With a mean-field microkinetic model on rev-vdW-DF2 (worse than guessing on published processes), we obtain for thermal ALD of NiSi on Ni/Si-terminated NiSi(111) from Ni(EtCp)2, then SiHCl3, then H2 (doses: 10 Pa for 2 s then 100 Pa for 10 s then 100 Pa for 10 s, with 5 s purges) (remark: this model missed its lab check; growth from the precursor alone may be false; the model has no sink for the precursor's carbon, so any that stays limits growth; unlimited, CVD-like growth from an endless supply of gas, off the film's composition, with solid C favoured) a net Ni growth per cycle (400 °C) of 3.1 atoms/nm² and a net Si growth per cycle (400 °C) of 0.00 atoms/nm².